| formula | case | functional | remark | out-of-plane polarization in the film's middle as a share of the bulk's [%] |
|---|---|---|---|---|
| ferroelectric o-phase (Pca21) ZrO$_2$ (001) layer between two grounded Ti-terminated TiN (111) contacts | 8 cation planes thick, rock-salt TiN strained to fit the film, abrupt single-domain model, polarization counted from cubic fluorite, with 1/2 O removed for each outermost cation at its top interface, polarized away from the top interface | r2SCAN+rVV10 | not checked against measurements | 92 |